Computed values

Task: estimate the HSE result for a neutral iridium vacancy in La2RuIrP2O2 (P-4m2) (calculated in a cell of 32 atoms).
Answer: density of states within about 0.4 eV of the Fermi level 0.105 states/eV per atom

Q: What does HSE give for a silicon substitutional on germanium in Sc4Ge2Sb (I-42d) (1 out of 8)?
A: The density of states within about 0.4 eV of the Fermi level is 0.644 states/eV per atom.

Q: What does MVS give for an antimony substitutional on silicon (next to 2 Si and 6 Zr) in ZrSi2 (C2/c) (1 out of 20)?
A: The density of states within about 0.4 eV of the Fermi level is 0.275 states/eV per atom.

Q: What does BEEF-vdW give for a lead substitutional on tin in Fe2CoSn (F-43m) (1 out of 8)?
A: The density of states within about 0.4 eV of the Fermi level is 0.769 states/eV per atom, the spin polarisation near the Fermi level is -35.43 %, the net spin moment of the cell is 44.77 μB and the largest spin moment on one atom is 2.735 μB.

Task: estimate the GGA-PBEsol result for a platinum substitutional on gold (site 2 of 3) in Sr2Au4InSn3 (C222) (1 out of 12).
Answer: density of states within about 0.4 eV of the Fermi level 0.422 states/eV per atom

Q: What does r²SCAN give for Ti4CrN5 (R-3m)?
A: The density of states within about 0.4 eV of the Fermi level is 0.380 states/eV per atom, the spin polarisation near the Fermi level is -7.55 % and the largest spin moment on one atom is 2.397 μB.

Task: estimate the HISS result for a neutral native tantalum interstitial in Hf2Ta2Se7Te (Pm) (calculated in a cell of 24 atoms).
Answer: density of states within about 0.4 eV of the Fermi level 0.202 states/eV per atom

Q: What does vdW-DF3-opt2 give for η-carbide Nb3Cr3C (remark: doubtful: the average over energy may be far from the value at the Fermi level itself, and can even change the other way)?
A: The density of states within about 0.4 eV of the Fermi level is 0.822 states/eV per atom.